First-principles data

## O dangling bond (backed by one Si) near the interface of SiO2 on the polar faces of 4H-SiC, d = 3.3 Å into a-SiO₂ from interface 1, 4H-SiC(0001) Si face / a-SiO₂
HSE06 hybrid DFT results
remark: one site in one model; shallow levels aren't counted
thermodynamically stable charge state with EF at the 4H-SiC valence band maximum: 0.00 e
stable charge q for a Fermi energy at the 4H-SiC conduction-band edge: -1 e